Computed values

At the HSE06-D3(BJ)//r²SCAN+rVV10 level, RuO4 adsorbed on a full inhibitor layer of benzotriazole (bound by benzotriazole + OH* → C6H4N3* + H2O; 2.1 per nm²) on OH-terminated amorphous SiO2 (4.1 OH nm⁻²) (1.45 nm² cell) (remark: not checked against measurements; one patch of a glass that a learned potential made; the slab has a lower form) shows an energy change on adsorption of the intact molecule (negative if bound) of -0.69 eV. At the r²SCAN+rVV10 level, MoOCl4 adsorbed on a full inhibitor layer of butylphosphonic acid (bound by BuPO3H2 → PC4H10O3* + ½ H2; 5.4 per nm²), less one molecule per cell, on pristine W(110) (1.48 nm² cell) (remark: not checked against measurements; the adsorbed precursor is ionized, so this holds only at about one per cell; the reference layer relaxed to a lower form) shows an energy change on adsorption of the intact molecule (negative if bound) of -2.88 eV. According to rev-vdW-DF2//r²SCAN+rVV10, (cyclopentadienyl)tris(dimethylamido)hafnium adsorbed on a full inhibitor layer of aniline (bound by aniline → C6H6N* + ½ H2; 1.9 per nm²), less one molecule per cell, on pristine Ru(0001) (1.57 nm² cell) (remark: not checked against measurements) has an energy change on adsorption of the intact molecule (negative if bound) of -1.83 eV. According to rev-vdW-DF2//r²SCAN+rVV10, tetrakis(dimethylamido)hafnium adsorbed on a full inhibitor layer of ethanol (bound by EtOH + OH* → C2H5O* + H2O; 5.9 per nm²) on OH-terminated amorphous HfO2 (6.7 OH nm⁻²) (1.19 nm² cell) (remark: not checked against measurements; one patch of a glass that a learned potential made) has an energy change on adsorption of the intact molecule (negative if bound) of -0.68 eV. At the HSE06-D3(BJ)//r²SCAN+rVV10 level, tricarbonyl(cycloheptatriene)molybdenum adsorbed on (0001) surface of β-Si3N4 with 6.0 OH and 6.0 NH groups per square nanometre (1.50 nm² cell) (remark: not checked against measurements; the slab has a lower form) shows an energy change on adsorption of the intact molecule (negative if bound) of -0.83 eV.